Si4O5N2 on Si(001), N vacancy (charge +1; 1.9 Å into the amorphous Si4O5N2 from the interface; nearest its centre are O at 0.2 Å, Si at 1.7 Å and Si at 1.8 Å) in a stack by PBEsol on HSE06 geometries (remark: atoms' shifts narrowly missed their lab check; one small model of the interface; atoms move off their sites) -> initial-state O 1s binding energy shift due to the defect, for a single atom 0.2 Å from the defect centre 2.29 eV, initial-state Si 2p binding energy shift due to the defect, for a single atom 1.7 Å from the defect centre 1.26 eV, initial-state Si 2p binding energy shift due to the defect, for a single atom 1.8 Å from the defect centre 1.31 eV, initial-state Si 2p binding energy shift due to the defect, for a single atom 1.9 Å from the defect centre 1.27 eV, initial-state O 1s binding energy shift due to the defect, for a single atom 2.4 Å from the defect centre 0.78 eV, mean defect-induced chemical shift of the oxygen 1s binding energy (initial state, 2 atoms at 2.6 Å from the defect centre) 0.81 eV
HfO2/Si(001), O vacancy (charge 0; 3.2 Å into the amorphous HfO2 from the interface; nearest its centre are Hf at 2.1 Å, Hf at 2.1 Å and Hf at 2.3 Å) in a stack by PBEsol on HSE06 geometries (remark: atoms' shifts narrowly missed their lab check; one small model of the interface) -> initial-state O 1s binding energy shift due to the defect, for a single atom 3.8 Å from the defect centre -0.09 eV, initial-state O 1s binding energy shift due to the defect, for a single atom 4.0 Å from the defect centre 0.17 eV
orthorhombic Hf0.5Zr0.5O2 between W(001) electrodes, interstitial H (1.4 Å outside the electrode's outer plane that the polarization points towards; nearest its centre are H at 0.0 Å, W at 1.8 Å and Hf at 2.0 Å) in a stack by PBEsol on r2SCAN geometries (remark: atoms' shifts narrowly missed their lab check; one small model of the interface) -> initial-state O 1s binding energy shift due to the defect, for a single atom 3.6 Å from the defect centre 0.03 eV, initial-state W 4f binding energy shift due to the defect, for a single atom 3.7 Å from the defect centre -0.01 eV, initial-state Hf 4f binding energy shift due to the defect, for a single atom 3.9 Å from the defect centre 0.01 eV
SiO2/4H-SiC(11-20), O vacancy (charge 0; 1.7 Å into the amorphous SiO2 from the interface; nearest its centre are Si at 1.5 Å, Si at 1.6 Å and O at 2.5 Å) in a stack by PBEsol on HSE06 geometries (remark: atoms' shifts narrowly missed their lab check; one small model of the interface) -> initial-state O 1s binding energy shift due to the defect, for a single atom 3.0 Å from the defect centre -0.22 eV, initial-state C 1s binding energy shift due to the defect, for a single atom 3.1 Å from the defect centre -0.10 eV, mean defect-induced chemical shift of the oxygen 1s binding energy (initial state, 2 atoms at 3.1 Å from the defect centre) 0.10 eV, initial-state Si 2p binding energy shift due to the defect, for a single atom 3.4 Å from the defect centre 0.05 eV, mean defect-induced chemical shift of the oxygen 1s binding energy (initial state, 3 atoms at 3.5 Å from the defect centre) 0.02 eV, initial-state O 1s binding energy shift due to the defect, for a single atom 3.6 Å from the defect centre 0.03 eV
SiO2 on the polar faces of GaN, Ga dangling bond (backed by three N) with added OH (charge 0; 0.4 Å into the amorphous SiO2 from the interface at the Ga face (0001) of GaN; nearest its centre are O at 0.6 Å, H at 1.1 Å and Ga at 1.5 Å) in a stack by PBEsol on HSE06 geometries (remark: atoms' shifts narrowly missed their lab check; one small model of the interface) -> defect-induced O 1s core-level binding energy shift (initial-state approximation, single atom at 3.0 Å from the defect centre, lower-valued of 2 groups there) 0.01 eV, initial-state O 1s core-electron binding energy shift (ΔCEBE) induced by the defect on one atom lying 3.0 Å from its centre, the higher in value of 2 classes at that radius 0.35 eV, initial-state Ga 2p binding energy shift due to the defect, for a single atom 3.1 Å from the defect centre -0.56 eV, defect-induced N 1s core-level binding energy shift (initial-state approximation, single atom at 3.2 Å from the defect centre, lower-valued of 2 groups there) -0.26 eV, initial-state N 1s core-electron binding energy shift (ΔCEBE) induced by the defect on one atom lying 3.2 Å from its centre, the higher in value of 2 classes at that radius 0.52 eV, initial-state Si 2p binding energy shift due to the defect, for a single atom 3.4 Å from the defect centre 0.11 eV
nitrided SiO2 on Si(001), regular Si-Si bond with added H and OH (charge 0; 1.0 Å into the Si from the interface; nearest its centre are O at 1.0 Å, H at 1.4 Å and Si at 1.5 Å) in a stack by PBEsol on HSE06 geometries (remark: atoms' shifts narrowly missed their lab check; one small model of the interface) -> initial-state O 1s binding energy shift due to the defect, for a single atom 5.2 Å from the defect centre 0.03 eV, initial-state Si 2p binding energy shift due to the defect, for a single atom 5.3 Å from the defect centre -0.03 eV, initial-state Si 2p binding energy shift due to the defect, for a single atom 5.4 Å from the defect centre -0.08 eV
a-HfO2 on a-SiO2, O vacancy with added H (charge +3; 0.9 Å into the amorphous HfO2 from the interface; nearest its centre are H at 0.0 Å, O at 1.0 Å and Hf at 2.8 Å) in a stack by PBEsol on HSE06 geometries (remark: atoms' shifts narrowly missed their lab check; one small model of the interface; includes a wider rearrangement of the stack; atoms move off their sites; the passivant doesn't stay bonded at the defect) -> initial-state ΔBE(O 1s) due to the defect (single atom, 3rd highest ΔBE of 3 site types 3.7 Å from defect center) 0.52 eV, initial-state ΔBE(O 1s) due to the defect (single atom, 2nd highest ΔBE of 3 site types 3.7 Å from defect center) 0.71 eV, initial-state O 1s core-level shift (CLS) in binding energy due to the defect for a single atom at 3.7 Å from its centre (highest in value of 3 inequivalent sites there) 1.09 eV, initial-state Si 2p binding energy shift due to the defect, for a single atom 3.8 Å from the defect centre 1.53 eV
Al2O3 on Ga-terminated GaAs(001), Ga dangling bond (backed by two As and one O) (charge +1; 1.1 Å into the GaAs from the interface; nearest its centre are Ga at 0.0 Å, O at 1.9 Å and As at 2.3 Å) in a stack by PBEsol on HSE06 geometries (remark: atoms' shifts narrowly missed their lab check; one small model of the interface) -> initial-state O 1s binding energy shift due to the defect, for a single atom 3.3 Å from the defect centre 0.29 eV, initial-state Ga 2p binding energy shift due to the defect, for a single atom 3.3 Å from the defect centre 0.29 eV, initial-state O 1s binding energy shift due to the defect, for a single atom 3.5 Å from the defect centre 0.32 eV, initial-state Ga 2p binding energy shift due to the defect, for a single atom 3.7 Å from the defect centre 0.28 eV, initial-state O 1s binding energy shift due to the defect, for a single atom 3.8 Å from the defect centre -0.58 eV, initial-state Ga 2p binding energy shift due to the defect, for a single atom 3.8 Å from the defect centre 0.21 eV
a-HfO2 on monolayer WSe2, interstitial H (charge -1; 1.2 Å into the amorphous HfO2 from the interface; nearest its centre are H at 0.0 Å, Hf at 1.9 Å and O at 2.6 Å) in a stack by PBEsol on HSE06+D3(BJ) geometries (remark: atoms' shifts narrowly missed their lab check; one small model of the interface) -> initial-state O 1s binding energy shift due to the defect, for a single atom 3.5 Å from the defect centre -0.41 eV, initial-state O 1s binding energy shift due to the defect, for a single atom 3.6 Å from the defect centre -0.32 eV, initial-state O 1s binding energy shift due to the defect, for a single atom 3.8 Å from the defect centre -0.19 eV, initial-state O 1s binding energy shift due to the defect, for a single atom 3.9 Å from the defect centre -0.20 eV, mean defect-induced chemical shift of the selenium 3d binding energy (initial state, 2 atoms at 4.0 Å from the defect centre) -0.12 eV, initial-state Hf 4f binding energy shift due to the defect, for a single atom 4.0 Å from the defect centre -0.34 eV
a-HfO2 on a-InGaZn4O7, O vacancy with added F (charge +1; 1.8 Å into the amorphous HfO2 from the interface; nearest its centre are F at 0.0 Å, Hf at 2.2 Å and Hf at 2.2 Å) in a stack by PBEsol on HSE06 geometries (remark: atoms' shifts narrowly missed their lab check; one small model of the interface) -> initial-state O 1s binding energy shift due to the defect, for a single atom 3.2 Å from the defect centre 0.14 eV, initial-state O 1s binding energy shift due to the defect, for a single atom 3.3 Å from the defect centre 0.15 eV, initial-state O 1s binding energy shift due to the defect, for a single atom 3.4 Å from the defect centre 0.22 eV, initial-state Hf 4f binding energy shift due to the defect, for a single atom 3.6 Å from the defect centre -0.01 eV
a-Al2O3 on a-InGaZn4O7, interstitial O (charge 0; 2.5 Å into the amorphous InGaZn4O7 from the interface; nearest its centre are O at 0.0 Å, In at 2.1 Å and In at 2.1 Å) in a stack by PBEsol on HSE06 geometries (remark: atoms' shifts narrowly missed their lab check; one small model of the interface; includes a wider rearrangement of the stack; atoms move off their sites) -> initial-state O 1s binding energy shift due to the defect, for a single atom 3.5 Å from the defect centre 2.43 eV, initial-state Ga 2p binding energy shift due to the defect, for a single atom 3.5 Å from the defect centre -0.13 eV, initial-state O 1s binding energy shift due to the defect, for a single atom 3.6 Å from the defect centre 0.11 eV, initial-state Zn 2p binding energy shift due to the defect, for a single atom 3.6 Å from the defect centre 0.16 eV
a-HfO2 on a-In2O3, O vacancy (charge +2; 2.6 Å into the amorphous In2O3 from the interface; nearest its centre are O at 2.0 Å, In at 2.1 Å and O at 2.3 Å) in a stack by PBEsol on HSE06 geometries (remark: atoms' shifts narrowly missed their lab check; one small model of the interface; includes a wider rearrangement of the stack) -> initial-state O 1s core-electron binding energy shift (ΔCEBE) induced by the defect on one atom lying 2.5 Å from its centre, the higher in value of 2 classes at that radius 0.50 eV, initial-state In 3d binding energy shift due to the defect, for a single atom 2.5 Å from the defect centre 0.21 eV, initial-state O 1s binding energy shift due to the defect, for a single atom 2.8 Å from the defect centre 0.42 eV, initial-state O 1s binding energy shift due to the defect, for a single atom 3.5 Å from the defect centre 0.40 eV, defect-induced O 1s core-level binding energy shift (initial-state approximation, single atom at 3.6 Å from the defect centre, lower-valued of 2 groups there) 0.23 eV, initial-state O 1s core-electron binding energy shift (ΔCEBE) induced by the defect on one atom lying 3.6 Å from its centre, the higher in value of 2 classes at that radius 0.58 eV